PtZr$_{5}$ (space group P4/mmm, tetragonal)
functional: r2SCAN
remark: metallic, and in good metals electrons carry most of the heat
bulk over shear modulus: 2.57
longitudinal sound speed: 4.44 km/s
transverse sound speed: 2.25 km/s
mean sound speed: 2.52 km/s
Debye temperature: 269 K
minimum lattice thermal conductivity: 0.64 W/(m K)

CoNiP$_{2}$Sc (space group I$\bar{4}$m2, tetragonal)
functional: r2SCAN
remark: metallic, and in good metals electrons carry most of the heat
bulk over shear modulus: 1.83
longitudinal sound speed: 7.09 km/s
transverse sound speed: 3.99 km/s
mean sound speed: 4.44 km/s
Debye temperature: 565 K
minimum lattice thermal conductivity: 1.5 W/(m K)

Sc6BiAs2S3 (space group C2/m)
functional: r2SCAN
remark: metallic, and in good metals electrons carry most of the heat
bulk over shear modulus: 1.53
longitudinal sound speed: 5.76 km/s
transverse sound speed: 3.41 km/s
mean sound speed: 3.77 km/s
Debye temperature: 413 K
minimum lattice thermal conductivity: 0.94 W/(m K)

α-Ge$_{2}$Hg$_{3}$K$_{2}$S$_{8}$
functional: r²SCAN+rVV10
bulk over shear modulus: 1.89
longitudinal sound speed: 2.93 km/s
transverse sound speed: 1.63 km/s
mean sound speed: 1.81 km/s
Debye temperature: 184 K
minimum lattice thermal conductivity: 0.40 W/(m K)